{"compound": "Hf2Nb2TiC5", "space_group": "I4mm", "system": "at 4 GPa", "method": "DFT (PBEsol)", "D(E) averaged from about 0.2 eV below to about 0.2 eV above EF [states/eV per atom]": 0.277}
{"compound": "TiRuO3", "space_group": "R3c", "method": "DFT (r2SCAN)", "mean atomic volume [Å3/atom]": 10.3}
{"compound": "SnHgSTe", "space_group": "Pmn21", "method": "DFT (LDA)", "D(E) averaged from about 0.2 eV below to about 0.2 eV above EF [states/eV per atom]": 0.091}
{"compound": "CsCl-type lithium chloride", "method": "PBE0", "calculated minimum vertical band gap [eV]": 7.172, "measured": "LiCl (rock-salt, Fm-3m): band gap = 9.5 eV (approximate)"}
{"compound": "Zn₄Se₃S", "space_group": "P4̄3m", "method": "PET-OMat-S (machine-learned potential)", "mean atomic volume [Å3/atom]": 22.7}
{"compound": "In₂Al₃P₄As", "space_group": "R3m", "method": "DFT (PBEsol)", "stiffness matrix element C13 [GPa]": 41.60, "stiffness matrix element C33 [GPa]": 143.4, "stiffness matrix element C44 [GPa]": 33.26, "Poisson's ratio from the Hill-averaged bulk and shear moduli": 0.283, "empirical-model Hv [GPa]": 5.746, "polycrystalline longitudinal elastic wave velocity vl [km/s]": 5.826}
{"compound": "Mg5ZnO6", "space_group": "C2/m", "system": "+1.5% shear strain between [001] and [010]", "method": "DFT (PBE)", "directional harmonic mean hole mass ⟨1/mh*⟩⁻¹ [mₑ]": 1.703}
{"compound": "Ti₂Mo₂CN", "space_group": "Imm2", "system": "+0.8% biaxial strain in the (100) plane", "method": "DFT (PBEsol)", "cell parameter a [angstrom]": 4.161, "length of lattice vector b [angstrom]": 4.235, "lattice constant c [angstrom]": 8.434, "mass per unit volume [g/cm³]": 7.010, "mean distance to the closest neighbouring atom [angstrom]": 2.037, "minimum distance from N to its nearest neighbors [angstrom]": 1.995}
{"compound": "WTi₃", "space_group": "R3̄m", "method": "DFT (r2SCAN)", "D(E) averaged from about 0.2 eV below to about 0.2 eV above EF [states/eV per atom]": 1.703, "⟨vF⟩ [10⁵ m/s]": 2.783}
{"compound": "wurtzite gallium monophosphide", "method": "CHGNet 0.3.0 (machine-learned potential)", "stiffness matrix element C44 [GPa]": 9.49, "Poisson's ratio from the Hill-averaged bulk and shear moduli": 0.414, "empirical-model Hv [GPa]": 2.435, "polycrystalline longitudinal elastic wave velocity vl [km/s]": 5.221, "vt (polycrystal) [km/s]": 2.004, "θD from elastic constants [K]": 245.9, "measured": "GaP (F-43m): Poisson's ratio = 0.31 (single crystal), longitudinal speed of sound = 6.33 km/s, transverse speed of sound = 3.75 km/s; GaP (sphalerite, F-43m): Debye temperature = 446 K; GaP (zincblende, F-43m): Knoop hardness = 945 kgf/mm²"}
{"compound": "BaAl₂HfO₆", "space_group": "P4/mmm", "method": "MACE-MPA-0 (machine-learned potential)", "remark": "without LO-TO splitting", "highest optical phonon frequency at Γ [cm^-1]": 842}
{"compound": "Fe4Co5Ni", "space_group": "P4/mmm", "system": "+3% uniaxial strain along [100]", "method": "WC", "magnetic moment [μB/atom]": 2.04}
{"compound": "SnCdTeSe", "space_group": "Cm", "system": "on the lattice of SnGeTeSe", "method": "DFT (PBE)", "mean distance to the closest neighbouring atom [angstrom]": 2.887, "average distance from the Cd site to its 3 nearest neighbors [angstrom]": 2.853}
{"compound": "SnGeSi2O8", "space_group": "Immm", "system": "at 3 GPa", "method": "DFT (PBEsol)", "remark": "without LO-TO splitting", "highest optical phonon frequency at Γ [cm^-1]": 894}
{"compound": "RuRh₂Co₃", "space_group": "P3m1", "method": "LAK", "remark": "doubtful: it includes the strain energy of another functional's geometry", "formation energy per atom [eV per atom]": 0.08}
{"compound": "TiPN₃", "space_group": "Amm2", "method": "DFT (LDA)", "mean atomic volume [Å3/atom]": 12.6}